Simulation summary

SevenNet-0 (machine-learned potential) predicts that Cd2B [P-3m1] (remark: doubtful: it relaxed to a cell whose proportions differ from the given one's by over 8%; without LO-TO splitting) has a highest-frequency Γ mode without LO–TO splitting of 689 cm^-1. GGA-PBEsol gives tetragonal TiIrGa₅ [P4/mmm, No. 123] a volume per atom of 16.0 Å^3/atom. TM predicts that cubic BaSrAuBi [F4̄3m, No. 216] has a volume per atom of 32.9 Å^3/atom. mTASK gives trigonal Al₃PAs₂ [P3m1, No. 156] a hole conductivity effective mass (directional harmonic mean) of 0.343 m_0. r2SCAN-L gives hexagonal V₄GaSnC₂ [P6̄m2, No. 187] a density of electronic states g(E) within roughly 0.2 eV on either side of the Fermi level of 0.661 states/eV per atom. GGA-PBEsol gives trigonal Ti₂WC₂Si [P3m1, No. 156] a bulk modulus B_0 of 226 GPa. r²SCAN gives rhombohedral In₂Al₅As₄Bi₃ [R3m, No. 160] (fixed In₂Al₅As₄Sb₃ cell) a density of electronic states g(E) within roughly 0.4 eV on either side of the Fermi level of 0.070 states/eV per atom. r²SCAN predicts that triclinic ordered BaSi₀.₇₅Ge₀.₂₅O₃ [P1, No. 1] has a formation enthalpy of -3.04 eV atom⁻¹.